First-principles data

Within PET-OMAD-S (machine-learned potential), Si1 Ti1 Zr1 (1 0 0) (P4/nmm) (d_slab = 5.6 Å) is found to have a surface energy of 2.21 J/m2.
Within hybrid DFT (HSE06), K1 Rh1 Se2 (11-20) (R-3m) (d_slab = 3.9 Å) (remark: doubtful: it includes the strain energy of another functional's geometry) is found to have a surface energy of 0.59 J/m2.
Sc2 Ti1 Zn3 (1 1 0) (P4/mmm) (d_slab = 6.9 Å) was studied in DFT (PBEsol), where its surface energy equals 1.58 J/m2.
Hf3 In2 Pd1 Pt2 Zn1 (0 1 0) (Amm2) (d_slab = 12.9 Å) was studied in HSE03 (remark: doubtful: it includes the strain energy of another functional's geometry), where its surface energy equals 1.81 J/m2.
Ge1 Ir1 Y1 (0 1 0) (Pnma) (d_slab = 6.4 Å) was studied in hybrid DFT (HSE06) (remark: doubtful: it includes the strain energy of another functional's geometry), where its surface energy equals 1.71 J/m2.
Within DFT (PBEsol), Co2 Ge2 Lu1 (1 0 0) (I4/mmm) (d_slab = 5.8 Å) is found to have a surface energy of 2.10 J/m2.
Within r2SCAN+rVV10, Co1 Ni1 Pt4 (1 0 1) (P4/mmm) (d_slab = 10.5 Å) (remark: doubtful: it includes the strain energy of another functional's geometry) is found to have a surface energy of 2.45 J/m2.
Within optB88-vdW, the (11-20) surface of MgInVCl6 (P312) (9.5 Å film) (remark: doubtful: it includes the strain energy of another functional's geometry) is found to have a surface energy of 0.35 J/m2.